Calculated properties

## H2O(ads) on Si-terminated t-MoSi2(112) (O precoverage = 12.1 nm⁻²), 1.24 nm² cell
rev-vdW-DF2 results
remark: the surface itself rearranges; the layer has a lower arrangement that the search missed; may include a further rebuilding of the surface
q_ads (Bader): -0.01 e
work function shift upon adsorption: -0.50 eV
wavenumber of the stiffest harmonic adsorbate mode: 3584 cm-1

## CH3NCH on the Si-terminated (110) surface of Mo3Si
rev-vdW-DF2 results
q_ads (Bader): -1.36 e
work function shift on adsorption at 1 adsorbate per 1.35 nm²: -0.40 eV
wavenumber of the stiffest harmonic adsorbate mode: 3012 cm-1

## BO/Mo(321) adsorption system
rev-vdW-DF2 results
q_ads (Bader): -1.02 e
work function shift on adsorption at 1 adsorbate per 1.11 nm²: 0.15 eV
wavenumber of the stiffest harmonic adsorbate mode: 1056 cm-1

## (2,4-dimethylpentadienyl)(ethylcyclopentadienyl)ruthenium adsorbed on 4H-SiC(0001), with one OH on each top Si atom, coverage 1.02 per nm², intact
r2SCAN+rVV10 results
remark: an idealized termination
adsorbate net charge from Bader analysis: 0.02 e
adsorption-induced change in vacuum level, ΔE_vac: -0.34 eV